Simulation summary

The reaction O-H* + MoCl5 → O-MoCl4* + HCl at a full inhibitor layer of phenol (bound by phenol + OH* → C6H5O* + H2O; 4.1 per nm²), less one molecule per cell, on amorphous SiO2 with 4.1 OH/nm² (supercell area 1.45 nm², p_gas = 10 Pa) was studied in transition-state theory on r2SCAN+rVV10 (remark: not checked against measurements; one patch of a glass that a learned potential made; the slab has a lower form; with estimated vibrations), where its log10 of the net rate per site in s⁻¹, ignoring competing reactions (250 °C) equals -16.0, its log10 of the net rate per site in s⁻¹, ignoring competing reactions (400 °C) equals -12.6 and its log10 of the net rate per site in s⁻¹, ignoring competing reactions (550 °C) equals -10.4.
The reaction [C4H7O]* + HfI4 → I* + [C4H7O]HfI3* at a full inhibitor layer of butanal (bound by butanal → C4H7O* + ½ H2; 3.8 per nm²) on bare Ru(0001) (1.57 nm² cell, gas at 10 Pa) was studied in transition-state theory on rev-vdW-DF2//r2SCAN+rVV10 (remark: not checked against measurements; from a constrained structure, not a true saddle; the product can fall back, so it assumes a further step that takes 1 s; the top may be a constrained point on the way into the layer; with estimated vibrations), where its log10 of the net rate per site in s⁻¹, ignoring competing reactions (150 °C) equals -0.9.
The reaction C7H5O2* + H* → PhCOOH at a full inhibitor layer of benzoic acid (bound by PhCOOH + OH* → C7H5O2* + H2O; 5.0 per nm²) on amorphous HfO2 with 6.7 OH/nm² (1.19 nm² supercell) was studied in transition-state theory on HSE06-D3(BJ)//r2SCAN+rVV10 (remark: r2SCAN+rVV10 missed its lab check on layers' densities and losses; one patch of a glass that a learned potential made; the loss may only thin the layer), where its log10 of the net rate per site in s⁻¹, ignoring competing reactions (150 °C) equals -0.3, its log10 of the net rate per site in s⁻¹, ignoring competing reactions (250 °C) equals 3.5, its log10 of the net rate per site in s⁻¹, ignoring competing reactions (350 °C) equals 6.0 and its log10 of the net rate per site in s⁻¹, ignoring competing reactions (450 °C) equals 7.7.
Within transition-state theory on r2SCAN+rVV10, the reaction [CH3O3S]* + Ru(tmm)(CO)3 → [CH3O3S]Ru(tmm)(CO)2* + CO (Ru(tmm)(CO)3 = tricarbonyl(trimethylenemethane)ruthenium) at a full inhibitor layer of methanesulfonic acid (bound by MeSO3H → CH3SO3* + ½ H2; 5.6 per nm²) on bare TiN(100) (1.78 nm² cell, gas at 10 Pa) (remark: not checked against measurements; its electronic state is in doubt; with estimated vibrations) is found to have a log10 of the net rate per site in s⁻¹, ignoring competing reactions (150 °C) of -20.0, a log10 of the net rate per site in s⁻¹, ignoring competing reactions (250 °C) of -16.7 and a log10 of the net rate per site in s⁻¹, ignoring competing reactions (350 °C) of -14.4.
Within transition-state theory on rev-vdW-DF2//r2SCAN+rVV10, the reaction Y(MeCp)3 → C18H20Y* + H* (by C-H scission; Y(MeCp)3 = tris(methylcyclopentadienyl)yttrium) at a full inhibitor layer of aniline (bound by aniline → C6H6N* + ½ H2; 2.7 per nm²) on clean tungsten (110) surface (supercell area 1.48 nm², p_gas = 10 Pa) (remark: not checked against measurements; assumes that the H is carried off; the inhibitors move aside, over an unknown barrier; with estimated vibrations) is found to have a log10 of the net rate per site in s⁻¹, ignoring competing reactions (150 °C) of -4.3, a log10 of the net rate per site in s⁻¹, ignoring competing reactions (250 °C) of -4.0 and a log10 of the net rate per site in s⁻¹, ignoring competing reactions (350 °C) of -3.8.
Within transition-state theory on r2SCAN+rVV10, the reaction [C6H5N]H* + Hf(NMe2)4 → [C6H5N]Hf(NMe2)3* + HNMe2 (Hf(NMe2)4 = tetrakis(dimethylamido)hafnium) at a full inhibitor layer of aniline (bound by aniline → C6H6N* + ½ H2; 3.7 per nm²) on clean copper (110) surface (supercell area 1.08 nm², p_gas = 10 Pa) (remark: not checked against measurements; a lower path may exist; an unconfirmed saddle; the separated products may be too high; with estimated vibrations) is found to have a log10 of the net rate per site in s⁻¹, ignoring competing reactions (150 °C) of -19.5, a log10 of the net rate per site in s⁻¹, ignoring competing reactions (250 °C) of -16.8 and a log10 of the net rate per site in s⁻¹, ignoring competing reactions (350 °C) of -14.9.